DFT results

According to rev-vdW-DF2, substitutional I at a lattice site 4.5 Å below the stepped Rh(211) surface (remark: this method missed its lab check on pure metals) has a substitution energy (I taken from gaseous HI minus ½ H2, Rh returned to solid Rh) of 2.35 eV.